Computed values

Crystal  System  Functional  Remark  ω_harm (intensity-weighted mean) [cm-1]
α-cristobalite SiO₂(101) with a single-silanol density of 4.9 nm⁻²  band of the umbrella of CH3 bonded to Ga (2 modes per cell) at the reacting site after the step O-SiMe3* + GaMe3 → O-GaMe2* + SiMe4 (earlier: SiMe3(NMe2) binds at O-H and loses NMe2 as HNMe2), 1.6 nm² cell  GGA-PBEsol  such values missed their lab check in r2SCAN+rVV10; the product may have lower forms  1177